Calculated properties

Within HSE06+D3, HAsTeO5 [P21/c] is found to have a formation energy of -1.1 eV/atom. Within r2SCANh, CdInGeAsSeBr2 [P3m1] is found to have an average volume per atom of 29 A^3/atom. Within DFT-PBEsol, half-Heusler MgAuSn is found to have a theoretical bandgap energy of 0.0 eV. Cu13Al3 [Amm2] was studied in DFT (r2SCAN), where its average interband ε_2 from 800 to 2500 nm equals 23.8, its ⟨σ_abs⟩/V over the 700–1350 nm band for a small sphere in H₂O equals 1.1 μm² per μm³ and its ⟨σ_abs⟩/V over the 400–700 nm band for a small sphere in H₂O equals 24.5 μm² per μm³.